DFT results

We ran HSE on ordered CdTe$_{0.75}$Se$_{0.25}$ in P-43m (remark: doubtful: it includes the strain energy of another functional's geometry) and found that its energy of mixing ΔE$_{mix}$ (reference states: CdTe and CdSe, both in space group F-43m) is 11.15 meV per atom.

We ran OFR2 on CoAu$_{3}$ in R-3m (remark: doubtful: it includes the strain energy of another functional's geometry) and found that its ΔH$_{f}$ is 0.17 eV atom⁻¹.

We ran GGA-PBEsol on AgInSiS$_{4}$ in I-4 and found that its static ε$_{r}$ is 9.8.

When KLi$_{2}$Sb in Pmmn is calculated with HSEsol, the calculated VBM–CBM gap is 1.48 eV.

We ran AK13 on Sr$_{2}$MnSnO$_{6}$ in I4/m (+2.4% (001) biaxial strain) and found that its magnetic moment per atom is 0.30 μB per atom.

We ran GGA-PBEsol on GaAsO$_{4}$ in I-4 and found that its orientationally averaged effective hole mass (harmonic average) is 3.529 m_e, its G$_{VRH}$ is 14.18 GPa, its polycrystalline Young's modulus (Hill) is 35.51 GPa, its c$_{11}$ is 50.23 GPa and its c$_{12}$ is -1.90 GPa.

We ran PET-MAD-S 1.6 (machine-learned potential) on Pb4C3Ge in I-42m and found that its lowest optical-branch frequency at the BZ center (negative for an imaginary mode) is 54.63 cm⁻¹.

We ran rev-vdW-DF2 on AgPbTeF in P4/nmm (remark: doubtful) and found that its orientationally averaged effective hole mass (harmonic average) is 0.638 m_e.